Simulation summary

With HISS, we obtain for Hf_In defect near the interface between amorphous HfO2 and the amorphous In2O3 beneath it (3.0 Å into the amorphous In2O3 from interface 1) (remark: one site in one model; a metastable level in HSE06; the same calculation in HSE06 missed its lab check) an E_t − E_v (+2/+1), a-In2O3 of 1.12 eV.